Formula & Symmetry & System & Theory & off-centre shift of tantalum relative to the lattice site [angstrom] \\
\hline
zinc-blende AlP & F-43m & Ta on Al's site, charge +2 & r²SCAN & 0.01 \\